With r2SCAN+rVV10, we obtain for the reaction SiH4(g) → SiH3* + H* (dissociative adsorption) at the two atoms of one dimer (bare Ge and bare Ge) on clean Ge(001)-2×1 at an in-plane strain of −1.5% (2.48 nm² cell) (remark: not checked against measurements) a ΔE_ads before reaction (negative if bound) of -0.36 eV and an energy of the product relative to the separated reactants of -1.48 eV.
With rev-vdW-DF2, we obtain for H_S point defect in suspended monolayer 1T-SnS₂ a lowest-energy charge state for a mid-gap Fermi level of 1 e.
Calculations on the gas-phase reaction SbH2(SiMe3) → SbH2 + SiMe3 with CCSD(T)//PBE0-D3(BJ) yield a bond dissociation enthalpy, ΔH_298 of 256.2 kJ mol⁻¹.
With rev-vdW-DF2, we obtain for the decomposition of surface-bound Zn(C₂H₅)F to surface-bound Zn(C₂H₅) and fluorine adatom on Ru(0001) a Zn–F distance in the transition state, breaking bond of 2.48 Å, a transition-state imaginary-mode wavenumber with immobile slab atoms, sign dropped of 115 cm⁻¹, a q_ads(TS), net Bader charge of -0.34 e and a zero-point vibrational energy correction to the forward reaction barrier of 0.01 eV.
With RPBE//r2SCAN+rVV10, we obtain for the etch step (*Si)2(*SiH)SnF + HF(g) + H2O(g) → (*Si)(*SiH)SnF2 + *SiH + H2O(g) (HF breaking the Sn-Si back bond, with H2O as the proton's relay; Sn in place of the reacting Si atom) on (2×1)-reconstructed Si(100) carrying one H on every dimer atom (1.18 nm² cell) (remark: not checked against measurements) a total binding energy of the two co-adsorbed molecules before reaction (negative if bound) of -0.47 eV, an energy change of reaction, separated reactants to products after desorption of 0.27 eV, an energy of the adsorbed product state with respect to the separated reactants of 0.24 eV and a ΔE_des of the gaseous product of 0.03 eV.
With RPBE on r2SCAN+rVV10 geometries, we obtain for a short-circuited TiC(001)/BaTiO₃(001)/TiC(001) heterostructure with BaTiO₃ in the tetragonal P4mm phase (16 cation planes thick, ending in TiO2 below and BaO above, rock-salt TiC strained to fit the film, abrupt single-domain model, polarized away from the top interface) (remark: the same calculation in HSE06 missed its lab check; the electrode is strained by up to 8.2%; sensitive to the k-mesh; carriers spilled into the film in r2SCAN+rVV10, so barriers and fields reflect a pinned band edge, not the interface) an EC − EF at the interface that the polarisation points away from of -0.16 eV, an EC − EF at the interface that the polarisation points towards of -0.14 eV, a hole SBH at the interface on the tail side of the polarization vector of 2.07 eV and a depth of the valence-band maximum below the electrode Fermi level (P toward the interface) of 2.05 eV.
Calculations on one Co atom on suspended single-layer 1H-WSe₂ with two vertically aligned Se vacancies, one per face with HSE06+rVV10 on r2SCAN+rVV10 geometries (remark: the same calculation in r2SCAN+rVV10 missed its lab check) yield an E_ads at the most favorable site, referenced to the isolated atom, positive for binding of 2.77 eV, an ETS (through-sheet penetration, free atom = 0) of -0.71 eV, an energy relative to an adatom on the pristine sheet at its deepest site of -1.98 eV and a transition-state energy of through-layer migration, adatom on the pristine layer as reference of 0.08 eV.
With ωB97M-V//ωB97X-D3(BJ), we obtain for gaseous MgI⁻ (anion of: magnesium monoiodide) a ground-state 2S + 1 value of 1.
Calculations on a Si dangling bond bonded to two C atoms and one N atom near the interface between nitrided SiO₂ and 4H-SiC(112̄0) (0.6 Å into the 4H-SiC from interface 1, total charge 0, reaction: Si• + HF → Si-F + H) with LC-ωPBE (remark: one path at one site in one model; the products have a lower arrangement; not checked against measurements) yield an energy change from the isolated neutral dangling bond and gaseous HF to the final state of -0.25 eV.
With r2SCAN+rVV10, we obtain for monolayer HfSe₂ on monolayer GaSe in antiparallel AbbA CbA stacking (sites lettered from the bottom, anions in capitals, strained to a common lattice) (remark: not checked against measurements) an absolute Γ-point VBM position (referenced to the vacuum above) of -5.923 eV, a fraction of the VBM probability density in layer 1 from the bottom of 0.00 %, a fraction of the VBM probability density in layer 2 from the bottom of 100 %, an E_CBM(M) − E_vac (top side) of -4.990 eV, a CBM weight on layer 1 from the bottom of 1 % and a CBM weight on layer 2 from the bottom of 99 %.
With HSE06 on r2SCAN geometries, we obtain for an In atom (neighbours O at 2.08, 2.11, 2.18, 2.18 and 2.35 Å; H at 2.00 Å; nearest metal Ga at 3.08 Å; 2.0 Å from the defect) at an O vacancy holding two H (charge +1; as two H on metals; the missing O was bonded to 1 In and 3 Ga; nearest metals Ga at 2.1 Å, Ga at 2.3 Å, In at 2.3 Å, Ga at 2.9 Å and In at 3.6 Å) in amorphous indium gallium oxide with an atomic In:Ga ratio of 1:5 (remark: a learned potential made the glass; the structure isn't a minimum in HSE06; this form is never the stable one in HSE06) a site-projected s spin magnetisation (PAW sphere) of 0.001 electrons, a np↑ − np↓ within the atomic PAW sphere of 0.001 electrons and a d component of the site-projected spin magnetisation (PAW sphere) of 0.001 electrons.
Calculations on gaseous SiOBr⁺ (cation of: bromooxosilicon) with ωB97M-V//ωB97X-D3(BJ) yield a ground-state 2S + 1 value of 1.
With ωB97M-V//ωB97X-D3(BJ), we obtain for the gas-phase dissociation WF3Cl3⁺ → WF3Cl2⁺ + Cl (remark: not checked against measurements) an energy change on dissociation at 0 K of 0.58 eV.
With r2SCAN+rVV10, we obtain for single-atom Sc on a free-standing graphene monolayer with a 4-atom vacancy (central C + 3 first neighbours) (remark: this method missed its lab check) an E_ads at the most favorable site, referenced to the isolated atom, positive for binding of 5.70 eV, an ETS (through-sheet penetration, free atom = 0) of -4.55 eV, a ΔE at the most stable site vs. bulk Sc of -1.50 eV, an energy relative to bulk Sc at the transition state for passing through of -0.35 eV, an energy relative to an adatom on the pristine sheet at its deepest site of -4.14 eV and a transition-state energy of through-layer migration, adatom on the pristine layer as reference of -2.99 eV.
Calculations on one Ru atom on free-standing graphene with a divacancy whose 4 rim atoms each carry one H with RPBE on r2SCAN+rVV10 geometries (remark: the same calculation in r2SCAN+rVV10 missed its lab check; a lower state that displaces an atom of the sheet isn't counted) yield an E_ads at the most favorable site, referenced to the isolated atom, positive for binding of 2.76 eV and an energy relative to an adatom on the pristine sheet at its deepest site of -1.84 eV.
Calculations on gaseous WO2F2 (name: difluorodioxotungsten) with CCSD(T)//ωB97X-D3(BJ) (remark: not checked against measurements) yield a vertical ionization energy of 12.33 eV, an adiabatic ionization potential of 12.01 eV, a vertical electron affinity of 0.39 eV, an adiabatic EA of 1.67 eV and a VDE (anion) of 2.64 eV.